{"formula": "half-Heusler TiPtGe", "sg": "F-43m", "case": "Ir replacing Ge (Ir_Ge), 1 in 8", "xc": "r2SCAN+rVV10", "theoretical max. energy gap near EF [eV]": 0.229, "theoretical electronic gap between occupied and empty levels [eV]": 0.000}
{"formula": "CaMnC2O6", "sg": "R-3", "case": "Bi replacing Ca (Bi_Ca), 1 in 4", "xc": "HSE06", "theoretical max. energy gap near EF [eV]": 2.828, "theoretical electronic gap between occupied and empty levels [eV]": 0.737, "total spin magnetic moment of the cell [Bohr magnetons]": 19, "highest spin magnetic moment among all atomic sites [Bohr magnetons]": 4.614}
{"formula": "pyrite-type PtN2", "case": "Sn replacing Pt (Sn_Pt), 1 in 8", "xc": "DD-r2SCANH", "theoretical max. energy gap near EF [eV]": 1.636, "theoretical electronic gap between occupied and empty levels [eV]": 1.636}
{"formula": "CoPSe", "sg": "Pca21", "case": "As substituting for P, 1 in 8", "xc": "r2SCAN+rVV10", "theoretical max. energy gap near EF [eV]": 1.036, "theoretical electronic gap between occupied and empty levels [eV]": 1.036}
{"formula": "trirutile-type NiTa2O6", "case": "Cr replacing Ni (Cr_Ni), 12.5% Cr", "xc": "HSE06", "remark": "doubtful: the moment doesn't fit the electron count, so bands are partly filled on this k-mesh", "theoretical max. energy gap near EF [eV]": 3.858, "theoretical electronic gap between occupied and empty levels [eV]": 0.000, "total spin magnetic moment of the cell [Bohr magnetons]": 16.25, "highest spin magnetic moment among all atomic sites [Bohr magnetons]": 2.670}
{"formula": "P4N3Cl11", "sg": "R3", "case": "As substituting for N, 1 in 6", "xc": "HSE06", "theoretical max. energy gap near EF [eV]": 3.329, "theoretical electronic gap between occupied and empty levels [eV]": 3.329}
{"formula": "PbCd3SeTe3", "sg": "Pmm2", "case": "neutral antisite Se on the Te sublattice (Se_Te) (next to 3 Cd and 1 Pb), 32-atom cell", "xc": "rev-vdW-DF2", "theoretical max. energy gap near EF [eV]": 0.982, "theoretical electronic gap between occupied and empty levels [eV]": 0.982}
{"formula": "Mg2GeO4", "sg": "Fd-3m", "case": "B replacing Ge (B_Ge), 1 in 8", "lab value": "Mg2GeO4 (spinel, Fd-3m): optical gap 5.1 eV (film, spectroscopic ellipsometry)", "xc": "HISS", "remark": "doubtful: the run may have ended in a false, metastable or unconverged electronic or spin state", "theoretical max. energy gap near EF [eV]": 5.585, "theoretical electronic gap between occupied and empty levels [eV]": 0.000}
{"formula": "beta-GaS", "sg": "P63/mmc", "lab value": "band gap 2.5 eV", "xc": "RS-DDH", "theoretical max. energy gap near EF [eV]": 2.632, "theoretical electronic gap between occupied and empty levels [eV]": 2.632}
{"formula": "Y5ScN6", "sg": "C2/m", "case": "P replacing N (P_N) (site 2 of 2), 1 in 24", "xc": "HSE06", "theoretical max. energy gap near EF [eV]": 0.864, "theoretical electronic gap between occupied and empty levels [eV]": 0.864}
{"formula": "Al8NP7", "sg": "P-4m2", "case": "neutral antisite P on the N sublattice (P_N), 64-atom cell", "xc": "r²SCAN", "theoretical max. energy gap near EF [eV]": 1.431, "theoretical electronic gap between occupied and empty levels [eV]": 1.431}
{"formula": "ThTlTe2Cl", "sg": "P-1", "case": "Se replacing Cl (Se_Cl), 1 in 6", "xc": "HSE06", "theoretical max. energy gap near EF [eV]": 1.515, "theoretical electronic gap between occupied and empty levels [eV]": 0.000}
{"formula": "RbTlI2", "sg": "R-3m", "xc": "r2SCAN+rVV10", "theoretical max. energy gap near EF [eV]": 3.408, "theoretical electronic gap between occupied and empty levels [eV]": 3.408}
{"formula": "Cd3S2Te", "sg": "P3m1", "case": "neutral antisite Cd on the Te sublattice (Cd_Te), 24-atom cell", "xc": "HSE06", "remark": "doubtful", "theoretical max. energy gap near EF [eV]": 0.587, "total spin magnetic moment of the cell [Bohr magnetons]": 0.000}
{"formula": "ZnSiO3", "sg": "Ibam", "xc": "r²SCAN", "theoretical max. energy gap near EF [eV]": 4.006, "theoretical electronic gap between occupied and empty levels [eV]": 4.006}
{"formula": "SrCaSi", "sg": "F-43m", "xc": "HSE03", "theoretical max. energy gap near EF [eV]": 0.719, "theoretical electronic gap between occupied and empty levels [eV]": 0.719}
{"formula": "LiFeC2O6", "sg": "R-3", "xc": "B1WC", "remark": "not the ground state", "theoretical max. energy gap near EF [eV]": 2.692, "theoretical electronic gap between occupied and empty levels [eV]": 2.692, "highest spin magnetic moment among all atomic sites [Bohr magnetons]": 4.193}
{"formula": "NbVO5", "sg": "Pnma", "case": "Hf replacing vanadium (Hf_V), 1 in 4", "xc": "HSE06", "remark": "doubtful: the moment doesn't fit the electron count, so bands are partly filled on this k-mesh", "theoretical max. energy gap near EF [eV]": 2.515, "theoretical electronic gap between occupied and empty levels [eV]": 0.000, "total spin magnetic moment of the cell [Bohr magnetons]": 0.500, "highest spin magnetic moment among all atomic sites [Bohr magnetons]": 0.218}
{"formula": "MgPbSe2", "sg": "C2/m", "case": "P substituting for Se (next to 3 Mg and 3 Pb), 1 in 16", "xc": "AM05", "theoretical max. energy gap near EF [eV]": 0.731, "theoretical electronic gap between occupied and empty levels [eV]": 0.000}
{"formula": "Pb2AuI7", "sg": "P-1", "xc": "HSE06", "remark": "doubtful", "theoretical max. energy gap near EF [eV]": 1.570}
{"formula": "In8PAs7", "sg": "Amm2", "xc": "evGW0@r2SCAN", "theoretical max. energy gap near EF [eV]": 0.265, "theoretical electronic gap between occupied and empty levels [eV]": 0.265}
{"formula": "ZrS3", "sg": "P21/m", "case": "Ca replacing Zr (Ca_Zr), 1 in 8", "lab value": "undoped ZrS3 (ZrSe3 type, P21/m): optical gap 2.2 eV (optical absorption)", "xc": "DD-r2SCANH", "theoretical max. energy gap near EF [eV]": 1.065, "total spin magnetic moment of the cell [Bohr magnetons]": 2, "highest spin magnetic moment among all atomic sites [Bohr magnetons]": 0.271}
{"formula": "ilmenite-type CdSnO3", "case": "In replacing Cd (In_Cd), 1 in 8", "lab value": "undoped CdSnO3 (ilmenite, R-3): band gap 3.07 eV", "xc": "r2SCAN+D3(BJ)-ATM", "theoretical max. energy gap near EF [eV]": 1.629, "theoretical electronic gap between occupied and empty levels [eV]": 0.000}
{"formula": "BaYF5", "sg": "C2/c", "case": "Eu substituting for Y, 1 in 4", "xc": "r²SCAN", "theoretical max. energy gap near EF [eV]": 3.733, "theoretical electronic gap between occupied and empty levels [eV]": 1.046}